First-principles data

sinoite (N2OSi2), boron–vacancy complex (B_Si–V_N), lowest-energy configuration for each charge state
functional: HSE06
remark: the pair may not be bound; its two charges lie on unlike sites or axes; it may have changed its form; not checked against measurements
transition level above the valence band top at -2% biaxial strain in the (001) plane (0/-2): 5.259 eV

otherwise H-covered Si(001)-2×1, reaction PH2C(CH3)3(g) → PH2* + C(CH3)3* (dissociative adsorption) at the two atoms of one dimer (bare Si and bare Si), 2.36 nm² cell
functional: HSE06-D3(BJ)//r²SCAN+rVV10
remark: not checked against measurements
adsorption energy before reaction (negative if bound): -1.83 eV
reaction energy (from the separated reactants to the product): -2.95 eV